DFT results

[r2SCAN meta-GGA] Al6HfZr [I4mm]: density of states at the Fermi level with spin-orbit coupling = 0.26 per eV per atom, cohesive energy per atom with spin-orbit coupling (SOC) = 4.63 eV/atom
[r2SCAN meta-GGA] Pt7Rh4Ru [P-3m1]: density of states at the Fermi level with spin-orbit coupling = 1.45 per eV per atom, cohesive energy per atom with spin-orbit coupling (SOC) = 5.26 eV/atom